Compound, Space group, System, Functional, Remark, Result
CoIrLa6, P-1, -, SG4, -, N(E) within ~0.4 eV of EF 1.130 states/eV per atom
Nb2Ta6Ti(11-20), P-3m1, 4.6-Å-thick slab, HSEsol, -, work function 4.71 eV
V7Ti5, P-3m1, "Ti-site Zr (Zr_Ti) (next to 6 V), substituted fraction x = 1/15", r2SCAN, -, N(E) within ~0.4 eV of EF 1.798 states/eV per atom
Pd2BaS4, P21/m, "S-site Bi (Bi_S) (next to 1 S), substituted fraction x = 1/16", LDA, -, cell spin magnetic moment 0.962 Bohr magnetons; max. atomic spin moment ms 0.364 Bohr magnetons
SnIr2SrSb(100), P4/nmm, 8.8-Å-thick slab, r2SCAN, -, ⟨dNN⟩ 2.733 Å; z_max − z_min of the slab's atomic positions 7.110 Å; shortest interatomic distance 2.556 Å
AlZnFe2, I-4m2, -, PBEsol, -, N(E) within ~0.4 eV of EF 0.697 states/eV per atom; DOS spin polarization near EF -35.31 %; max. atomic spin moment ms 2.177 Bohr magnetons
ordered Hf0.5Ti0.5Ni(11-20), R-3m, 4.1-Å-thick slab, r2SCAN+rVV10, -, N(E) within ~0.2 eV of EF 1.024 states/eV per atom
Pb3Co2La2GeSi2, C2, -, r2SCAN, -, N(E) within ~0.4 eV of EF 0.395 states/eV per atom; Hill shear modulus 41.47 GPa; Hill-averaged Young's modulus 105.9 GPa; formation energy referenced to the I4mm phases of LaCoGe2Si and LaCoPb2Si 24.5 meV/atom; Poisson's ratio (Hill) 0.277; longitudinal wave velocity of the polycrystalline aggregate 3.922 km s⁻¹
Pt3Sc2Mg2(10-11), R-3m, 11.6-Å-thick slab, HISS, -, work function 2.96 eV
BiAgBaSe3(010), P21/m, 8.5-Å-thick slab, r2SCAN, -, calculated minimum direct band gap 1.680 eV
SnGeSi4, P3m1, "Sn-site Ga (Ga_Sn) (next to 1 Ge and 3 Si), substituted fraction x = 1/6", MACE-MPA-0 (machine-learned potential), -, energy of substitution -0.33 eV
YSr4Te5, I4/m, "neutral Y antisite on the Te site (Y_Te) (next to 4 Sr and 2 Y), 30-atom supercell", r2SCAN, -, N(E) within ~0.4 eV of EF 0.543 states/eV per atom
Ga4Fe4Y3(001), I-43m, 3.6-Å-thick slab, PBEsol, -, work function 4.68 eV
Al2Au2MgBa, P-3m1, "Ba-site La (La_Ba), substituted fraction x = 1/9", HSE06, doubtful, energy of substitution -0.28 eV
ordered ZnS0.2Te0.8, Imm2, -, r2SCAN, -, heat of formation -0.62 eV/atom
Al2Sn4O11, P-1, -, HSE06+D3(BJ), -, calculated energy gap 3.38 eV
Y2Ba3O6(101), I4/mmm, 4.3-Å-thick slab, vdW-DF3-opt1, -, ionization potential 4.17 eV
AlZn2PdPt2Ti3, Amm2, "neutral Pt antisite on the Zn site (Pt_Zn), 27-atom supercell", r2SCAN, -, mean outward NN displacement Δr around the defect -0.003 Å; displacement d_max of the most displaced host atom 0.123 Å
HfSe3, P21/m, "Hf-site Cr (Cr_Hf), substituted fraction x = 1/8", HSE06, doubtful: it includes the strain energy of another functional's geometry, energy of substitution 3.69 eV
AlYLa14, P4/mmm, -, r2SCAN, -, N(E) within ~0.4 eV of EF 1.437 states/eV per atom
C6NH6Br3, P21/m, "neutral vacancy on the C sublattice (V_C) (site 6 of 6), 32-atom supercell", HSE06@PBE, -, calculated largest energy gap near the Fermi level 2.449 eV; calculated energy gap between occupied and unoccupied states 1.547 eV
Ir2TaTi(110), P4/mmm, 10.2-Å-thick slab, PET-OMat-S (machine-learned potential), -, specific surface energy 2.37 J/m^2
Au2Ni(001), C2/m, 20.1-Å-thick slab, HSE06, doubtful: it includes the strain energy of another functional's geometry, specific surface energy 0.81 J/m^2
SnCsS3, -, "(110)-oriented film, thickness of about 7 Å, with substitution of the outermost S by Te", HISS, -, calculated minimum direct band gap 2.870 eV